{"formula": "Ni(PF₃)₄ on the Al/Ni-terminated (110) surface of NiAl at an initial PF₃ coverage of 1.8 nm⁻²", "case": "in-plane cell area 1.64 nm²", "xc": "rev-vdW-DF2", "adsorbate Ni–P bond length [Å]": 2.10, "adsorbate F–P bond length [Å]": 1.58}